Computed values

[r²SCAN] MoB4 in Immm: modulus of rigidity = 254 GPa, Young's modulus (Y) = 588 GPa
[r²SCAN] trigonal Cu2 P8 S7 Y16 in P-3m1, trigonal: modulus of rigidity = 54 GPa, Young's modulus (Y) = 136 GPa
[r²SCAN] Y3S3Cl in Pm-3m: lowest plasma energy ħω_p over all polarisations = 4.66 eV, principal plasma energy ratio ħω_p,mid/ħω_p,max = 1, flat-surface solar absorptance = 48 %, visible light transmittance of a film 10 nm thick = 83 %, −ε′/ε″ (633 nm) = 0.00, spectral reflectance at 633 nm = 10 %
[AMSET (r2SCAN's bands fitted to HSE06's, with spin-orbit coupling)] tetragonal Ga2 Ge1 Mg1 N4 in I-42m, tetragonal, temperature: 300, bands: hse06, carriers: holes, doping: 19: μh (AMSET, 300 K) = 87 cm²/(V s), AMSET hole mobility along the second-best axis at 300 K = 83 cm²/(V s), ratio of POP to total scattering rate for holes in the pristine crystal at T = 300 K = 64 %, hole POP scattering rate at 300 K (undoped crystal) = 12.3 per ps, AMSET carrier mobility at a p-type doping level of 10¹⁹ cm⁻³ and T = 300 K = 28 cm²/(V s), electrical conductivity σ computed with AMSET for 10¹⁹ cm⁻³ hole doping at 300 K = 44 S/cm